| compound | space group | theory | remark | result |
|---|---|---|---|---|
| In3GaO6 | #148 | r2SCAN with the gap of HSE06, with independent particles | - | k (film, λ = 532 nm) 0.00; optical constant n of the film at a wavelength of 532 nm 2.04 |
| MnGa2O4 | #74 | HSE06 | without scattering by spins | a-axis lattice thermal conductivity at 300 K (BTE, HSE06) 15.26 W/mK; lattice thermal conductivity along the b axis at 300 K from the Boltzmann transport equation with HSE06 16.36 W/mK; c-axis lattice thermal conductivity at 300 K from the Boltzmann transport equation with HSE06 17.15 W/mK; orientation-averaged phonon thermal conductivity at 300 K excluding phonon-isotope scattering (BTE with the HSE06 hybrid functional) 16.33 W/mK; largest eigenvalue of the κ_l tensor at 300 K (HSE06 + BTE) 17.15 W/mK |